DFT results

orthorhombic beryllium silicon nitride (space group Pna2_1, #33) was studied in HSE06 with spin-orbit coupling where it matters, over all directions, where its electron band mass equals 0.46 m₀.

Within HSE06 with spin-orbit coupling where it matters, over all directions, Mg2SnGeN4 (space group Pmn2_1, #31) is found to have an electron band mass of 0.22 m₀.

Sr3Cu2Sc2O5S2 (space group I4/mmm, #139) was studied in HSE06 with spin-orbit coupling where it matters, over all directions, where its electron band mass equals 0.41 m₀.

Within HSE06 with spin-orbit coupling where it matters, over all directions, orthorhombic bismuth metasilicate (space group Cmc2_1, #36) is found to have an electron band mass of 0.64 m₀.

calcium metaniobate (space group P2_1/c, #14) was studied in HSE06 with spin-orbit coupling where it matters, over all directions, where its electron band mass equals 2.39 m₀.

Within r2SCAN+rVV10, CdGa4Sb4Se (space group R3m, #160) is found to have an electron band mass of 0.05 m₀.

InGa2AlO6 (indium gallium aluminum oxide) (space group C2/c, #15) was studied in r2SCAN, without spin-orbit coupling, over all directions, where its electron band mass equals 0.29 m₀.

stannite Cu2CdSnTe4 was studied in r2SCAN+rVV10, where its electron band mass equals 0.18 m₀.

Within r2SCAN, In2SeS (space group R3m) is found to have an electron band mass of 0.15 m₀.

Within HSE06 with spin-orbit coupling where it matters, over all directions, Ga2Ti2O7 (gallium titanium oxide) (space group P2_1/c, #14) is found to have an electron band mass of 3.89 m₀.

Within r2SCAN+rVV10, Sr2DyRuO6 (strontium dysprosium ruthenium oxide) (space group C2/m, #12) is found to have an electron band mass of 0.91 m₀.

Tl3VSe4 (thallium vanadium selenide) (space group I-43m, #217) was studied in r2SCAN, without spin-orbit coupling, over all directions, where its electron band mass equals 2.14 m₀.

Within HSE06 with spin-orbit coupling where it matters, over all directions, zirconium tungstate (space group C2/c, #15) is found to have an electron band mass of 1.62 m₀.

Cu2MgSiSeS3 (space group Cm) was studied in r2SCAN, without spin-orbit coupling, over all directions, where its electron band mass equals 0.28 m₀.

LaPS (space group Pnma, #62) was studied in r2SCAN, where its electron band mass equals 0.37 m₀.

HoMnO4 (holmium manganese oxide) (space group I4_1/amd, #141) was studied in r2SCAN+rVV10, where its electron band mass equals 3.48 m₀.